Calculated properties

At the DFT (PBEsol) level, CSi3 in P-3m1 shows a volume of 14.5 Å³/atom.
At the DFT (PBE) level, TiMo2Si6 in C222 shows a volume of 13.7 Å³/atom.
At the DFT (PBEsol) level, cobalt blue (CoAl2O4) shows a volume of 9.4 Å³/atom.
According to DFT (PBE), ordered W0.5Mo0.5O3 in Fm-3m (biaxial ε_∥ = +1.2%, (001) plane) has a volume of 14.3 Å³/atom.
At the DFT (PBE) level, HfZrGe2O8 in I-4 (biaxial ε_∥ = -1%, (100) plane) shows a volume of 10.6 Å³/atom.
According to SevenNet-l3i5 (machine-learned potential), LiNa2CuSe2 in P-6m2 (biaxial ε_∥ = +1%, (0001) plane) has a volume of 20.4 Å³/atom.
At the PBE+D3(BJ) level, Bi2SeTe2 in R3m shows a volume of 31.6 Å³/atom.
According to DFT (LDA), ScIn2GaN4 in P3m1 has a volume of 13.9 Å³/atom.